DFT results

We ran PET-OMat-S (machine-learned potential) on Pt₈Ga (space group I4/mmm) and found that its elastic modulus C44 is 67.87 GPa, its polycrystalline Poisson's ratio ν (Hill average) is 0.407, its vL (polycrystal) is 3.854 km s⁻¹, its vt (polycrystal) is 1.527 km s⁻¹ and its Debye temperature from elastic constants is 206.8 K.